DFT results

bare Mo(110), band of the in-plane vibration of H bonded to three Mo (mixed with the up-and-down vibration of H bonded to three Mo; the lower in wavenumber of 2 such; one mode per cell) at the reacting site after the step AlHMe2 → AlMe2* + H*, 1.1 nm² cell / rev-vdW-DF2 (remark: not checked against measurements; the product may have lower forms) / IR intensity per cell with the field normal to the surface 0.1 km/mol
baddeleyite-type hafnium dioxide, pair made of a Cu interstitial and substitutional Si on the Hf site, q = 0, point group C1 / HSE06 at r²SCAN's lattice / mean Si–O distance (defect Si to 3 O neighbours) 1.647 Å
gallium monoarsenide (GaAs), pair made of the As vacancy and substitutional Si on the As site, overall spin moment 1 μB when the defect charge is +1, 0 μB when it is 0 / DD-r²SCAN (remark: one charge is never the lowest (negative U); such values missed their lab check) / reorganization energy in charge state 0, from the optimized geometry of charge state +1 0.62 eV
substitutional W on an Ga site with added H near the amorphous SiO2/amorphous InGaZnO4 interface, d_int = 0.3 Å (in a-InGaZnO4, from interface #1) / TASK (remark: one site in one model; the passivant doesn't stay bonded at the defect; an unsure charge correction; its depth differs with its charge; not checked against measurements) / +4/+3 CTL referenced to the VBM of amorphous InGaZnO4 1.10 eV
W/Rh(111) (single adatom, 1.5% biaxial compression) / RPBE (remark: the same calculation in r2SCAN+rVV10 missed its lab check on metal adatoms) / E_b of the adatom relative to the free atom (negative = bound) -5.772 eV
elementary step N2H4* → NH2NH* + H* on Cl-covered Ru(0001) with 5.9 preadsorbed Cl atoms per nm², A = 1.02 nm² / harmonic transition-state theory on optB88-vdW//rev-vdW-DF2 (remark: the same calculation in rev-vdW-DF2 missed its lab check on clean surfaces' barriers; any barrier to entering the layer is left out) / log10 of the reactive sticking coefficient at 300 °C, neglecting site blocking by the layer 0.0
amorphous 2:1:3 indium-gallium-zinc oxide, Ga atom (bonded to 4 O; to 5 O without the defect; 2.24 Å from the defect) at an O vacancy (charge +2; the missing O was bonded to 1 Ga and 3 Zn; nearest metals Zn at 2.2 Å, Ga at 2.2 Å, Zn at 2.2 Å, Zn at 2.6 Å and Ga at 3.2 Å) / LAK on r²SCAN geometries (remark: such values missed their lab check; a learned potential made the glass; includes a lasting rearrangement of the glass) / nuclear quadrupole coupling constant C_Q of ⁷¹Ga 9.1 MHz
elementary step CH3CH(CH3)CH3* → CH3CH(CH2)CH3* + H* on the Al/Cu-terminated θ-CuAl2(101) surface / rev-vdW-DF2 (remark: this method missed its lab check) / energy barrier for the surface reaction from the adsorbed initial state 1.62 eV / E_TS − E(gas-phase reactant) 1.28 eV
BN (F-43m), B on N's site, charge +3, spin 1/2, about C1 symmetry, nucleus: B with 3 N at 1.48 to 1.60 Å and 1 B at 1.67 Å, 1.67 Å from the atom with the most spin / HSE06 (remark: this charge is never the stable one; in a test radical the isotropic part was over 25% off the all-electron value) / boron-11 hyperfine tensor eigenvalue closest to zero 23.3 MHz / intermediate-magnitude principal value of the ¹¹B hyperfine tensor 24.8 MHz / principal ¹¹B hyperfine coupling constant with the largest absolute value 61.5 MHz / part of the ¹¹B hyperfine constant a_iso due to core-electron spin polarization -14.1 MHz
the reaction Ni(Me-amd)2(g) + Si2H6(g) → NiSi2(s) + 2 HMe-amd(g) + 2 H2(g), HMe-amd: N,N'-dimethylacetamidine, Me-amd: N,N'-dimethylacetamidinate / ωB97M-V with measured sublimation enthalpies and rev-vdW-DF2's formation energy of the solid (remark: this method missed its lab check) / ΔH_r at 298 K -3.10 eV
transition state of the gas-phase ligand exchange Ni(CH2CHCH2)Cp + BCl3 → NiCpCl + BCl2CH2CHCH2, along the triplet reaction path / ωB97X-D3(BJ) / distance between the Ni and C atoms of the bond being broken 2.09 Å / order of the breaking nickel-carbon bond from Mayer analysis 1.41 / distance between the B and Cl atoms of the bond being broken 1.78 Å / order of the breaking boron-chlorine bond from Mayer analysis 1.12 / Ni-Cl distance (forming bond) 2.53 Å / Mayer's bond order for the nascent nickel-chlorine bond 0.28
cubic BN (F-43m) with a 1.56% Sn fraction on the B sublattice (1.3×10²¹ cm⁻³), periodic neutral impurities, r2SCAN lattice of the undoped host, spin-orbit coupling neglected / TASK on r²SCAN geometries (remark: not checked against measurements) / ε_F − ε_c 0.481 eV
Q³ α-cristobalite SiO2(101) surface (4.9 SiOH nm⁻²), band of the O-H stretch of OH bonded to B (one mode per cell) at the reacting site after the step B-O-H* + Hf(NMe2)4 → B-O-Hf(NMe2)3* + HNMe2 (earlier: BCl3 binds at O-H and loses Cl as HCl, then H2O replaces the grafted group's Cl with OH, releasing HCl (twice)), simulation cell of 1.6 nm² / r²SCAN+rVV10 (remark: not checked against measurements; the product may have lower forms) / IR intensity per cell with the field normal to the surface 14 km/mol
amorphous 5:1:3 indium-gallium-zinc oxide, Zn atom (bonded to 4 O; 2.75 Å from the defect) at an O vacancy (charge +2; the missing O was bonded to 2 In and 2 Zn; nearest metals In at 2.1 Å, Zn at 2.4 Å, In at 2.5 Å, Zn at 2.7 Å and Zn at 2.9 Å) / r2SCAN (remark: not checked against measurements; a learned potential made the glass; includes a lasting rearrangement of the glass; without the cell's charged background, about 0.2 eV higher per unit of positive charge; with the core hole its sign may differ) / ΔE_B(Zn 1s, initial state) with respect to the pristine-film Zn average 0.11 eV / initial-state chemical shift of the Zn 1s XPS binding energy from the same atom's defect-free value 0.07 eV
SiH2Br2 + H2 → SiH3Br + HBr protolysis transition state in the gas phase, via the spin-singlet route / ωB97X-D3(BJ) / distance between the Si and Br atoms of the bond being broken 2.60 Å / order of the breaking silicon-bromine bond from Mayer analysis 0.64 / length of the breaking H–H bond 0.90 Å / Mayer bond order of the scissile H–H bond 0.46 / Si-H distance (forming bond) 1.68 Å / Mayer's bond order for the nascent silicon-hydrogen bond 0.42
hafnium(IV) silicate (HfSiO4) (I4_1/amd), pair made of substitutional N on the O site and substitutional Al on the Si site, charge +3, spin 1/2, about C1 symmetry, nucleus: O with 1 N at 1.16 Å and 2 Hf at 2.41 to 2.64 Å, 1.16 Å from the atom with the most spin / HSE06 / ¹⁷O A-tensor eigenvalue of smallest magnitude 27.1 MHz / oxygen-17 hyperfine interaction tensor eigenvalue with the middle absolute value 40.4 MHz / oxygen-17 hyperfine interaction tensor eigenvalue farthest from zero -104 MHz / core-polarization contribution to the ¹⁷O isotropic hyperfine coupling constant 32.0 MHz